formula; space group; case; functional; remark; result
hexagonal NbAs; P-6m2, no. 187; neutral vacancy on the niobium sublattice, Nb-rich; DFT (r2SCAN); -; formation energy E_f 3.9 eV
CdCN2; R-3m; (01-12) surface, ending in N over CdC, from the bulk band edges; DFT (r2SCAN); -; IP 5.3 eV
Lu2O2(O2); C2/m; (001) surface, ending in O over Lu, from the bulk band edges; DFT (r2SCAN); -; IP 5.8 eV
(Cr₀.₇₅Nb₀.₂₅)₂B₃; Cmcm, no. 63; configurationally random alloy; DFT (r2SCAN); -; enthalpy of formation -0.4 eV/atom
SrCa2Pd2Pt7; R-3m; neutral Pd vacancy, Pd-rich; DFT (r2SCAN); -; formation energy E_f 0.9 eV
trigonal InMg₂Sr₃; P-3m1, no. 164; (11-20) facet, InMg2Sr3 termination above InMg2Sr3; DFT (r2SCAN); -; half the trace of the surface stress tensor (tensile positive) 0.6 N/m
hexagonal SnCuEr₃S₇; P6₃, no. 173; (10-10) facet, a half-occupied layer of Cu termination above S; DFT (r2SCAN); -; surface energy 0.6 J m⁻²
chalcopyrite GaCuS₂; -; sulfur self-interstitial, in the growth that favours it most; r²SCAN with HSE06 band edges; -; "formation energy at the VBM for charge state +2 3.21 eV; formation energy at the VBM for charge state +1 2.58 eV; formation energy at the VBM for charge state 0 2.36 eV; formation energy at the VBM for charge state -1 5.14 eV; formation energy at the VBM for charge state -2 6.83 eV"
CrO(SeO4); P-1; (100) surface, ending in half a plane of O over Se, O, half a plane of O and O; DFT (r2SCAN); -; outward displacement of the outermost O atoms relative to the slab centre 0.01 Å
tetragonal YSi₂; -; isolated Ge impurity; DFT (r2SCAN); "it replaces Si; with a chemical potential of 0.0 eV for the replaced atom"; heat of solution ΔH_sol from the pure element 0.12 eV
CdSb2; I4122; (110) surface, ending in half a plane of Cd over 2 Sb, from the bulk band edges; r²SCAN+rVV10; -; electron affinity (EA) 4.5 eV
cubic RuSe₂; -; selenium-site bromine, in the growth that favours it most; r²SCAN with HSE06 band edges; -; formation energy with the Fermi level at midgap 0.93 eV